crystal; symmetry; system; method; bulk modulus B0 [GPa]
monoclinic Ag4SnGeSe2Te4; Cm; -; PET-MAD-S 1.6 (machine-learned potential); 42
tetragonal FrLiHgS2; I-4m2; -; PET-MAD-S 1.6 (machine-learned potential); 27
cubic Co2GaGe; Fm-3m; constrained to the Co2AlGe lattice; PET-OMat-S (machine-learned potential); 177
tetragonal Hf6Ga2C; P4/mmm; constrained to the Ti6Ga2C lattice; PET-OMat-S (machine-learned potential); 262